Compound  Symmetry  Case  Functional  Remark  Result  experiment
CuBSSe  Cc  at 12 GPa  DFT (r2SCAN)  -  electron band mass 0.41 m_e  -
Sc₂N₃  P3̄m1, No. 164  on the lattice of U2N3  DFT (r2SCAN)  without LO-TO splitting  highest Γ-point phonon frequency 385 cm-1  -
CaCuBi  F-43m  -  DFT-PBEsol  -  wavenumber of the lowest-lying optical phonon at the Brillouin zone centre (negative if imaginary) 128.2 cm-1  -
BeHg₂SSe₂  P3m1, No. 156  -  DFT-PBEsol  -  mean density of states in a window of roughly ±0.2 eV centred on E_F 0.431 states/eV per atom  -
zirconium monotelluride  P6̄m2, No. 187  -  RPA@r2SCAN  -  ΔE_f -1.1 eV/atom  -
Ca₅Cd₄Sn  P4/mmm, No. 123  -  DFT (r2SCAN)  -  mean density of states in a window of roughly ±0.2 eV centred on E_F 0.569 states/eV per atom  -
Sc₉Al₃O₂  P3̄m1, No. 164  -1.2% uniaxial strain along [11-20]  DFT (r2SCAN)  -  volume per atom 18 A^3/atom  -
MoPt₅  P6̄2m, No. 189  -  PET-OMAD-S (machine-learned potential)  -  ΔE_f -0.2 eV/atom  -
MgCuAgI₄  Ama2, No. 40  -  PET-OMat-S (machine-learned potential)  -  ΔE_f -0.7 eV/atom  -
Ga₄SbBi₃  R3m, No. 160  -  PET-MAD-S 1.6 (machine-learned potential)  -  wavenumber of the lowest-lying optical phonon at the Brillouin zone centre (negative if imaginary) 29.52 cm-1  -
ordered Cs₀.₅Rb₀.₅O  C2/c, No. 15  -  LAK  -  electron band mass 1.15 m_e  -
PuGa3  Pm-3m  -  DFT-PBEsol  -  mass density 10.21 g/cm^3; average nearest-neighbor distance 2.965 angstrom; lattice parameter a 4.193 angstrom; average distance from the Ga site to its 12 nearest neighbors 2.965 angstrom  PuGa3 (Ni3Sn type, P63/mmc): density 9.48 g/cm³ (X-ray)
Sc2IrCoGa4  Amm2  -  WC  -  mean density of states in a window of roughly ±0.2 eV centred on E_F 0.692 states/eV per atom  -
Ta3Pt4Cu  Pmmm  -  TASK  -  theoretical band-gap energy 0.0 eV  -
VMn₂Ge  P4/mmm, No. 123  -  PBEsol+SOC  -  mean density of states in a window of roughly ±0.2 eV centred on E_F 0.723 states/eV per atom; maximum atom-resolved spin moment 0.669 Bohr magnetons; maximum absolute local orbital moment 0.011 Bohr magnetons  -
Hf₂TiSiO₈  Cmm2, No. 35  -  DFT (r2SCAN)  -  ΔE_f -3.4 eV/atom  -
PtNi15  P-6m2  -  DFT-PBEsol  -  ΔE_f 0.0 eV/atom  -
ordered Cd₀.₇₅Zn₀.₂₅Te  P4̄3m, No. 215  -  SCAN  -  electron band mass 0.08 m_e  -
iridium monoboride  Cmcm, No. 63  -1.5% biaxial strain in the (010) plane  DFT (r2SCAN)  -  mean density of states in a window of roughly ±0.2 eV centred on E_F 0.129 states/eV per atom; strain energy 10.04 meV atom⁻¹; average in-plane stress (tensile positive) -9.584 GPa  -
WAlSe₄  C2/m, No. 12  -  DFT-PBEsol  -  R(589 nm) 41.04 %; extinction coefficient κ (λ = 589 nm) 2.049; 193 nm refractive index 1.839; extinction coefficient κ (λ = 193 nm) 2.320  -
Ti₄RuZn  P4/mmm, No. 123  -  DFT (r2SCAN)  -  ΔE_f -0.4 eV/atom  -
Hf₂SSeTe₂  Pmm2, No. 25  at 1 GPa  DFT-PBEsol  -  volume per atom 27 A^3/atom  -
AgAl  Pm3̄m, No. 221  on the lattice of AgIn  TPSS  -  mean density of states in a window of roughly ±0.2 eV centred on E_F 0.448 states/eV per atom; Fermi-surface average of v_F 10.34 10⁵ m/s  -
MgPb₂Hg₂Te₅  Imm2, No. 44  -  DFT (r2SCAN)  doubtful  electron band mass 0.43 m_e  -